crystal  symmetry  system  method  remark  result
monoclinic ZrO2  P21/c  point defect Mn_Zr, M_tot = 4 μ_B at q = +1, M_tot = 3 μ_B at q = 0  DD-r2SCAN  the spin is unsure; the host also self-traps holes; from an extrapolated curve; such barriers missed their lab check, and real ones can be far lower  classical capture barrier from the configuration-coordinate curves (hole capture at charge 0) 0.00 eV; Marcus capture barrier (hole capture at charge 0) 0.00 eV
surface reaction RuCl2(CO)3(a) → RuCl(CO)3(a) + Cl(a) on the Al termination of RuAl(100) in the presence of 14.9 preadsorbed Al atoms per nm²  -  slab cell with a surface area of 1.07 nm²  rev-vdW-DF2  this method missed its lab check on clean surfaces' barriers; it may split as it lands; the layer is metastable; a lower path, on which other bonds change too, may exist  activation barrier from the adsorbed reactant 0.72 eV
Si–N scission reaction between F⁻ and a water-solvated silicon nitride cluster (SiF3-NHSiH3)  -  plus 2 explicit H2O, etchant conc. 1 M, proceeding associatively  ωB97M-V/SMD//B3LYP-D4  this method missed its lab check  Gibbs energy of the reactant complex relative to the separated reactants (25 °C) 14.6 kJ/mol; Gibbs energy of the first transition state relative to the separated reactants (Si-F forms, 25 °C) 14.9 kJ/mol; Gibbs energy of the first intermediate relative to the separated reactants (adduct, 25 °C) -49.7 kJ/mol; Gibbs energy of the second intermediate relative to the separated reactants (adduct, 25 °C) -12.8 kJ/mol; Gibbs energy of the third transition state relative to the separated reactants (2 H transfers, 25 °C) 2.2 kJ/mol; Gibbs energy of the third intermediate relative to the separated reactants (adduct, 25 °C) -68.6 kJ/mol
wet-etch step in which aqueous HF2⁻ with NH4⁺ cleaves the Ge-Ge bond of Ge(GeH3)2(OH)-GeH3 (cluster model of Ge)  -  3 more waters included explicitly, 1 mol dm⁻³ etchant with its components already associated, proceeds directly with no adduct  ωB97M-V/SMD//B3LYP-D4  this method missed its lab check; ωB97M-V's barriers for Ge and SiGe are far above those from measured etch rates  Gibbs energy barrier at 25 °C (largest rise from the reactants or any minimum reached first) 128.1 kJ/mol; log10 of the Eyring rate per bond in s⁻¹ (25 °C, 1 mol/L of preassociated etchant) -9.6